Q: What does GFN1-xTB (tight binding) give for Ag₂BrCl (space group Imma)?
A: The energy relative to the R-3m order is 5.022 meV/atom.

Task: estimate the DFT-PBE result for GaInPSb (space group R3m).
Answer: volume 28.1 Å³ per atom